{"formula": "ordered NaBiS1.5Te0.5 (010) surface", "sg": "Cm, no. 8", "case": "d_slab = 4.2 Å", "xc": "PBE", "mean nearest-neighbour distance [Å]": 2.634, "z_max − z_min of the slab's atomic positions [Å]": 3.392, "smallest interatomic separation [Å]": 2.537}
{"formula": "Ag3Cd (0001) surface", "sg": "P63/mmc, no. 194", "case": "d_slab = 9.6 Å", "xc": "PBEsol", "remark": "doubtful", "DOS near EF (about ±0.2 eV) [states/eV per atom]": 0.316}
{"formula": "Ga2NAs (11-20) surface", "sg": "P3m1, no. 156", "case": "d_slab = 3.6 Å", "xc": "PBEsol", "surface formation energy [J/m^2]": 0.2}
{"formula": "Al3P2As", "sg": "Imm2", "case": "(100) surface, 7.8 Å film", "xc": "PBEsol", "valence band maximum below the vacuum level [eV]": 5.7}